{"formula": "MoSeTe", "sg": "P63mc", "case": "sheet, 2 layers", "xc": "DFT-LDA", "remark": "doubtful", "E_vac − E_VBM [eV]": 4.33}
{"formula": "ZrTiN2", "sg": "R-3m", "xc": "PET-OMAD-S (machine-learned potential)", "E_form [eV per atom]": -1.92}